Computed values

## AgAl (R-3m), (11-20) surface, 10.2 Å film
PBEsol results
mean nearest-neighbour (NN) spacing: 2.721 angstrom
height difference between the highest and lowest nuclei in the film: 8.631 angstrom
shortest nearest-neighbor distance: 2.687 angstrom

## TiB (Pnma), (001) surface, 6.8 Å film
PBEsol results
mean nearest-neighbour (NN) spacing: 2.001 angstrom
height difference between the highest and lowest nuclei in the film: 5.658 angstrom
shortest nearest-neighbor distance: 1.722 angstrom

## LiLaVO4 (P4/nmm), (100) surface, 3.8 Å film
PBE results
mean nearest-neighbour (NN) spacing: 1.929 angstrom
height difference between the highest and lowest nuclei in the film: 4.206 angstrom
shortest nearest-neighbor distance: 1.757 angstrom

## (100) LaSi2TaO8 surface (#119), 3.4 Å thick film
PBEsol results
mean nearest-neighbour (NN) spacing: 1.725 angstrom
height difference between the highest and lowest nuclei in the film: 2.593 angstrom
shortest nearest-neighbor distance: 1.607 angstrom

## (001) WMoC surface (#18), 6.0 Å thick film
PBEsol results
mean nearest-neighbour (NN) spacing: 2.065 angstrom
height difference between the highest and lowest nuclei in the film: 4.636 angstrom
shortest nearest-neighbor distance: 2.034 angstrom

## (11-20) Hg2PBr surface (#160), 4.3 Å thick film
PBE results
mean nearest-neighbour (NN) spacing: 2.494 angstrom
height difference between the highest and lowest nuclei in the film: 3.067 angstrom
shortest nearest-neighbor distance: 2.442 angstrom

## YAuPb, (110)-oriented film, ~10 Å thick, outermost Au replaced by Hg
PBEsol results
mean nearest-neighbour (NN) spacing: 2.929 angstrom
thickness excluding van der Waals radii: 8.032 angstrom
substituent–host nearest-neighbor distance in the film: 2.986 angstrom

## ScZrGa2Ge2 (Amm2), (010) surface, 5.8 Å film
r2SCAN results
mean nearest-neighbour (NN) spacing: 2.781 angstrom
height difference between the highest and lowest nuclei in the film: 4.574 angstrom
shortest nearest-neighbor distance: 2.649 angstrom